We ran HSE06+D3(BJ) on trigonal AsGaGeTe in P3m1, #156 (remark: doubtful: it includes the strain energy of another functional's geometry) and found that its formation energy from the elements is -0.2 eV/atom. We ran HSE06 on triclinic ordered AgCdInTe0.5Se2.5 in P1, #1 and found that its formation energy from the elements is -0.6 eV/atom. We ran r2SCAN on orthorhombic As3BIn3Sb in Amm2, #38 and found that its formation energy from the elements is -0.1 eV/atom. When rhombohedral Al2As3Bi2In3 in R3m, #160 is calculated with rev-vdW-DF2 (remark: doubtful: it includes the strain energy of another functional's geometry), the formation energy from the elements is -0.1 eV/atom. When monoclinic Pt3SSe4Te in Cm, #8 is calculated with r²SCAN+rVV10, the formation energy from the elements is -0.4 eV/atom. We ran r²SCAN+rVV10 on NiWTe in P3m1 and found that its formation energy from the elements is 0.7 eV/atom. When rhombohedral ordered In0.4Ga0.6As0.8Sb0.2 in R3m, #160 is calculated with r2SCAN, the formation energy from the elements is -0.3 eV/atom. When rhombohedral ordered YTe0.5S0.5 in R3m, #160 is calculated with PBEsol, the formation energy from the elements is -1.8 eV/atom.